Simulation summary

Task: estimate the PBEsol result for a neutral Ti-site vacancy in MoTi (Cmmm, #65) (32-atom cell, Ti-rich).
Answer: E_form 2.84 eV

Q: What does MACE-MPA-0 (machine-learned potential) give for a neutral O-site vacancy (3-fold site) in SnSiO4 (Cmmm, #65) (24-atom cell, from the pure elements)?
A: The E_form is 4.33 eV.